First-principles data

## Ba<sub>2</sub>CuIn<sub>6</sub>Ni (R-3m)
r2SCAN meta-GGA results
colour parameter L*: 85
a*: 2
b* coordinate in CIELAB colour space: 4
CIELAB chroma C*: 5